r2SCAN meta-GGA run on Cu2MnCr2WSr3 (P-3m1, No. 164) finished: largest atomic magnetic moment = 3.84 Bohr magnetons
r2SCAN meta-GGA run on Mg3Fe3SnGe2 (Pmmn) finished: average volume per atom = 17 A^3/atom
r²SCAN+U run on FeNi2F7 (P-1, No. 2) finished: average volume per atom = 12 A^3/atom
r²SCAN+U run on NiFe2SiO6 (P-1) finished: average volume per atom = 10 A^3/atom
r2SCAN meta-GGA run on Ba3Ru2P4 (P21) finished: formation enthalpy = -1.1 eV/atom
r2SCAN meta-GGA run on Rh2CCl2 (P-3m1, No. 164) (remark: the magnetic order is undecided) finished: largest atomic magnetic moment = 0.39 Bohr magnetons, Js = 0.15 T, magnitude of the spin polarisation of the Fermi-level density of states = 38 %, energy gain of the FM state over the most stable alternative spin configuration = 0.0 meV per magnetic atom
HSE06 hybrid DFT run on Be2MgH6 (P21, No. 4) finished: calculated Eg = 5.8 eV
r²SCAN+rVV10 run on CoHf2Se6 (C2/m) finished: average volume per atom = 22 A^3/atom
r2SCAN meta-GGA run on WSc2O5 (C2/m, No. 12) finished: average volume per atom = 11 A^3/atom
r²SCAN+U+rVV10 run on RuCrSbO7 (C2, No. 5) finished: formation enthalpy = -1.5 eV/atom
r2SCAN meta-GGA run on Mo3VN4 (P-6m2, No. 187) finished: ρ = 8.45 g/cc, cohesive energy = 5.74 eV/atom, DOS at EF = 0.515 per eV per atom
r²SCAN+U run on MoRa2O4 (Pnma, No. 62) finished: calculated min. direct gap = 1.25 eV